First-principles data

Crystal; Space group; Case; Theory; Remark; Result
non-crystalline SiO2 carrying 4.1 Si-CH3 terminations per nm² of surface; -; "N atom (in a molecule with no bond to the surface; bonded to 2 N) of intact adsorbed benzotriazole, coverage 0.69 per nm²"; PBEsol ΔSCF on r2SCAN+rVV10 geometries; "not checked against measurements; one small patch, and a learned potential made the glass"; core-level N 1s binding-energy shift (relative to N bonded to 2 N in gaseous benzotriazole) -1.33 eV
β-Si3N4; -; substitutional antimony impurity at the silicon site (SbSi), charge -1, atom: N with 2 Si at 1.71 Å and 1 Sb at 2.06 Å, 1.9 Å from the defect; PBEsol ΔSCF on r2SCAN geometries; such values missed their lab check; "N 1s core-level shift relative to the same site in the perfect crystal -1.07 eV; N 1s core-level binding energy shift relative to the average over N sites in the perfect crystal -0.97 eV"
bare RuAl(110); -; "N atom (in C6H18N3Si; bonded to 2 C and Si, and to Ru of the surface) of reacted SiH(NMe2)3 (split into C6H18N3Si (on Ru) and H (on Ru)), coverage 1.00 per nm²"; r2SCAN ΔSCF on r2SCAN+rVV10 geometries; "not checked against measurements; other products may be lower"; "N 1s core-level shift (CLS) referenced to N with 2 C and one Si as bonded neighbors in the free SiH(NMe2)3 molecule, corrected by adding the work function of the adsorbate-free surface -0.28 eV; initial-state part of the N 1s shift (relative to N bonded to 2 C and Si in gaseous SiH(NMe2)3, after adding the adsorbate-free surface's work function) 2.28 eV; final-state (screening) part of the N 1s shift (relative to N bonded to 2 C and Si in gaseous SiH(NMe2)3, after adding the adsorbate-free surface's work function) -2.56 eV"
(OH + H)/Si(100)-(2×1) (one pair per dimer, all OH on one side of the row); -; "N atom (in N2, which has no bond to the surface; bonded to N; one of 2 alike) of reacted N2O (split into N2 (with no bond to the surface) and O (on Si)), coverage 0.85 per nm²"; r2SCAN ΔSCF on r2SCAN+rVV10 geometries; "not checked against measurements; other products may be lower; less sure, as electrons probably drifted into a level that the hole pulls down; a charge-transfer final state, so the main line may lie higher"; "N 1s binding energy minus that of N bonded to N in gaseous N2O -2.74 eV; screening contribution to the N 1s binding energy shift vs. N bonded to N in gaseous N2O -3.15 eV"
hydroxylated monoclinic HfO2(-111), with 2.3 terminal OH and 2.3 bridging OH per nm²; -; "N atom (in C8H25N4Sn; bonded to H, 2 C and Sn; donating an H bond to O) of reacted Sn(NMe2)4 (turned into C8H25N4Sn (with H from the slab, on Hf and O)), coverage 0.76 per nm²"; PBEsol ΔSCF on r2SCAN+rVV10 geometries; "not checked against measurements; other products may be lower"; ΔBE(N 1s) relative to N bound to 2 C and Sn in TDMASn vapor 1.23 eV
amorphous Al2O3 with 7.2 OH groups/nm²; -; N atom (bonded to 2 C and Si, and to Al of the surface) of intact adsorbed SiH2(NMe2)2, coverage 0.90 per nm²; r2SCAN ΔSCF on r2SCAN+rVV10 geometries; "not checked against measurements; one small patch, and a learned potential made the glass; the surface is metastable, as it has a lower form"; "core-level N 1s binding-energy shift (relative to N bonded to 2 C and Si in gaseous SiH2(NMe2)2) 0.82 eV; initial-state part of the N 1s shift (relative to N bonded to 2 C and Si in gaseous SiH2(NMe2)2) 1.85 eV; final-state (screening) part of the N 1s shift (relative to N bonded to 2 C and Si in gaseous SiH2(NMe2)2) -1.03 eV"
Ru(0001), with a quarter layer of O in hcp hollows (2×2); -; "N atom (in C6H18N3Sn; bonded to 2 C and Sn, and to Ru of the surface) of reacted Sn(NMe2)4 (split into C6H18N3Sn (on Ru) and C2H6N (on Ru)), coverage 0.99 per nm²"; RPBE ΔSCF on r2SCAN+rVV10 geometries; "not checked against measurements; other products may be lower"; N 1s binding energy shift with respect to N bound to 2 C and one Sn in gas-phase TDMASn after adding the work function of the adsorbate-free surface -0.22 eV
bare Mo(110); -; "N atom (bonded to 2 H and N, and to Mo of the surface; one of 2 alike) of intact adsorbed N2H4, coverage 0.89 per nm²"; r2SCAN ΔSCF on r2SCAN+rVV10 geometries; not checked against measurements; "N 1s XPS chemical shift vs. N bonded to 2 H and N in N2H4 vapor with the adsorbate-free substrate's work function added -0.15 eV; initial-state contribution to the N 1s core-level shift relative to N bonded to 2 H and N in gas-phase N2H4 (work function of the adsorbate-free surface added) 3.52 eV; N 1s binding-energy shift due to final-state screening (relative to N with bonds to 2 H and N in N2H4 vapour, after adding the adsorbate-free surface's work function) -3.67 eV"
hexagonal La2O3; #164; nitrogen-hydrogen pair (N_O–H_i), charge 0, on the O site with 6 La at 2.73 Å, atom: N with 1 H at 1.02 Å, 6 La at 2.68 to 2.88 Å and 6 O at 3.11 to 3.18 Å, part of the defect; HSE06 ΔSCF on r2SCAN geometries; such values missed their lab check; N 1s binding energy minus that of nitrogen substituting for oxygen in charge state -1 1.64 eV
wurtzite AlN; P63mc; O on N's site next to a vacancy of Al, charge -2, atom: N with 3 Al at 1.78 to 1.80 Å, 2.1 Å from the defect; HSE06 ΔSCF on r2SCAN geometries; such values missed their lab check; binding-energy shift of the N 1s photoemission peak from its position in the defect-free material -2.65 eV
Si4O5N2/Si(001); -; "N atom (bonded to 1 H at 1.03 Å and 3 Si at 1.80 to 1.83 Å; bonded to the added H; 1.9 Å into the amorphous Si4O5N2 from the interface) at interstitial H (charge +1; 1.7 Å into the amorphous Si4O5N2 from the interface) in a stack"; PBEsol ΔSCF on HSE06 geometries; "atoms' shifts narrowly missed their lab check; one small model of the interface"; "nitrogen 1s binding energy minus its average over the interior of the amorphous Si4O5N2 lacking the defect 1.90 eV; initial-state part of ΔE_B(N 1s) w.r.t. the mean E_B of interior sites in amorphous Si4O5N2 with the defect absent 1.95 eV; final-state contribution to the N 1s core-level shift relative to the mean line inside defect-free amorphous Si4O5N2 -0.05 eV"